Computed values

## tetragonal HoCo2B2 (I4/mmm)
r²SCAN results
bulk resistivity times mean free path along the axis where the product is largest: 18.1 ×10⁻¹⁶ Ω m²

## PuNi3-type PrNi3
r²SCAN results
bulk resistivity times mean free path along the axis where the product is largest: 19.4 ×10⁻¹⁶ Ω m²
current spin polarization: 19 %

## rhombohedral Zr2FeCo3 (R-3m)
r²SCAN results
bulk resistivity times mean free path along the axis where the product is largest: 16.7 ×10⁻¹⁶ Ω m²
current spin polarization: 46 %

## tetragonal MgPd6Al (P4/mmm)
r²SCAN results
bulk resistivity times mean free path along the axis where the product is largest: 9.75 ×10⁻¹⁶ Ω m²

## orthorhombic CaYPt2Ga4 (Amm2)
r²SCAN results
bulk resistivity times mean free path along the axis where the product is largest: 21.7 ×10⁻¹⁶ Ω m²

## Pt14AgSb (Cmmm)
r²SCAN results
bulk resistivity times mean free path along the axis where the product is largest: 8.22 ×10⁻¹⁶ Ω m²

## orthorhombic Ca6GaSi2 (Immm)
r²SCAN results
bulk resistivity times mean free path along the axis where the product is largest: 76.1 ×10⁻¹⁶ Ω m²
current spin polarization: -23 %

## tetragonal BaMgAl3 (I-4m2)
r²SCAN results
bulk resistivity times mean free path along the axis where the product is largest: 34.4 ×10⁻¹⁶ Ω m²

## monoclinic La7Ir4Pd (Cm)
r²SCAN results
bulk resistivity times mean free path along the axis where the product is largest: 34.2 ×10⁻¹⁶ Ω m²

## orthorhombic ScZr2NiCu2Al3 (Amm2)
r²SCAN results
bulk resistivity times mean free path along the axis where the product is largest: 22.9 ×10⁻¹⁶ Ω m²

## HfCu6Zn5 (Cmmm)
r²SCAN results
bulk resistivity times mean free path along the axis where the product is largest: 26.3 ×10⁻¹⁶ Ω m²

## orthorhombic HfZrSb (Pnma)
r²SCAN results
bulk resistivity times mean free path along the axis where the product is largest: 23.1 ×10⁻¹⁶ Ω m²

## hexagonal Y5In3Al (P6_3/mcm)
r²SCAN results
bulk resistivity times mean free path along the axis where the product is largest: 55.7 ×10⁻¹⁶ Ω m²
current spin polarization: 4 %

## CuAu2GeTe4 (I-4)
r2SCAN+rVV10 results
bulk resistivity times mean free path along the axis where the product is largest: 27.7 ×10⁻¹⁶ Ω m²

## monoclinic La4Pt2Cu5 (P2/m)
r²SCAN results
bulk resistivity times mean free path along the axis where the product is largest: 24.5 ×10⁻¹⁶ Ω m²

## tetragonal CuIn2Se4 (I-4)
r2SCAN+rVV10 results
bulk resistivity times mean free path along the axis where the product is largest: 25.1 ×10⁻¹⁶ Ω m²

## rhombohedral Zr8C4ON3 (R-3m)
r²SCAN results
bulk resistivity times mean free path along the axis where the product is largest: 17.4 ×10⁻¹⁶ Ω m²

## Ag2Po (P21/c)
r²SCAN results
bulk resistivity times mean free path along the axis where the product is largest: 250 ×10⁻¹⁶ Ω m²

## orthorhombic ZnInSb (Pnma)
r2SCAN+rVV10 results
bulk resistivity times mean free path along the axis where the product is largest: 217 ×10⁻¹⁶ Ω m²

## Pr2Co2SiC (Immm)
r²SCAN results
bulk resistivity times mean free path along the axis where the product is largest: 54.1 ×10⁻¹⁶ Ω m²

## tetragonal Nb4VMo5 (P4/mmm)
r²SCAN results
bulk resistivity times mean free path along the axis where the product is largest: 8.47 ×10⁻¹⁶ Ω m²

## orthorhombic Sr4Au3Zn (Pmm2)
r²SCAN results
bulk resistivity times mean free path along the axis where the product is largest: 33.3 ×10⁻¹⁶ Ω m²

## Co2Sc3B2N3 (I4/mmm)
r²SCAN results
bulk resistivity times mean free path along the axis where the product is largest: 45.2 ×10⁻¹⁶ Ω m²
current spin polarization: -3 %

## monoclinic V4Cr3 (Cm)
r²SCAN results
bulk resistivity times mean free path along the axis where the product is largest: 13.4 ×10⁻¹⁶ Ω m²

## orthorhombic Sc2SiSb (Cmcm)
r²SCAN results
bulk resistivity times mean free path along the axis where the product is largest: 81.3 ×10⁻¹⁶ Ω m²

## monoclinic SrMg3Pd (P2_1/m)
r²SCAN results
bulk resistivity times mean free path along the axis where the product is largest: 22.4 ×10⁻¹⁶ Ω m²

## Sr2Mg6In3 (P-62m)
r²SCAN results
bulk resistivity times mean free path along the axis where the product is largest: 34.0 ×10⁻¹⁶ Ω m²

## orthorhombic CoRh2Pt6 (Fmmm)
r²SCAN results
bulk resistivity times mean free path along the axis where the product is largest: 7.53 ×10⁻¹⁶ Ω m²
current spin polarization: 16 %

## orthorhombic ScAlB4 (Cmmm)
r²SCAN results
bulk resistivity times mean free path along the axis where the product is largest: 33.5 ×10⁻¹⁶ Ω m²

## NiPd3Se4 (P42/m)
r²SCAN results
bulk resistivity times mean free path along the axis where the product is largest: 831 ×10⁻¹⁶ Ω m²

## tetragonal SbAs2P (P4mm)
r²SCAN results
bulk resistivity times mean free path along the axis where the product is largest: 267 ×10⁻¹⁶ Ω m²

## tetragonal CaMn2Ge2 (I4/mmm)
r²SCAN results
bulk resistivity times mean free path along the axis where the product is largest: 73.2 ×10⁻¹⁶ Ω m²